Computed values

adsorbed CH2CHCCH2O on Ru(10-11) by optB88-vdW//rev-vdW-DF2 (remark: the same calculation in rev-vdW-DF2 missed its lab check) => ΔE_form with CH4, H2O and H2 gases as the energy reference 2.36 eV
gas-phase dissociation MoCl2(NMe2) → MoCl(NMe2) + Cl by r2SCAN-D4//ωB97X-D3(BJ) (remark: not checked against measurements) => bond dissociation energy D_0 4.35 eV